First-principles data

| compound | system | functional | remark | result |
|---|---|---|---|---|
| HF₂⁻-mediated Si–Ge bond scission in the SiGe model cluster SiH(GeH₃)(SiH₃)-GeH₃ in water | explicit solvation by 3 further H2O, 1 mol dm⁻³ etchant, by an associative mechanism | ωB97M-V/SMD//B3LYP-D4 | this method missed its lab check; the change with temperature is unreliable; ωB97M-V's barriers for Ge and SiGe are far above those from measured etch rates | Gibbs energy barrier at 80 °C (largest rise from the reactants or any minimum reached first) 104.5 kJ/mol; log10 of the Eyring rate per bond in s⁻¹ (80 °C, 1 mol/L of etchant) -2.6 |
| amorphous indium gallium zinc oxide with an atomic ratio of In:Ga:Zn = 2:2:1 | O atom (bonded to 4 In at 2.14 to 2.38 Å), defect-free, melt-quenched sample 4 | HSE06 on r2SCAN geometries | such values missed their lab check; a learned potential made the glass | quadrupole coupling C_Q of ¹⁷O 1.67 MHz |